DFT results

| Crystal | Case | Theory | Remark | Result |
|---|---|---|---|---|
| Si(110):H | reaction SiH3CH3(g) + H* → SiH2CH3* + H2(g) (exchange with a surface group; the molecule's Si atom gives one of its own H atoms to the leaving group, and takes the surface's) at a surface Si atom, cell area 1.25 nm² | HSE06-D3(BJ)//r2SCAN+rVV10 | not checked against measurements | adsorption energy before reaction (negative if bound) -0.27 eV; reaction energy (from the separated reactants to the separated products) -0.16 eV; reaction energy (from the separated reactants to the adsorbed products, before desorption) -0.22 eV; desorption energy of the gaseous product 0.06 eV |
| α-cristobalite SiO$_2$(101) with a surface fluorine density of 4.9 nm⁻² | etch step (*O)3SiF + CHF3(g) → (*O)2SiF2 + *OCHF2 (CHF3 breaking the Si-O back bond), cell area 1.63 nm² | r2SCAN+rVV10 | not checked against measurements | adsorption energy before reaction (negative if bound) -0.28 eV; reaction energy (from the separated reactants to the product) 0.35 eV; reaction energy (from the separated reactants to the product, at the best site found) 0.28 eV |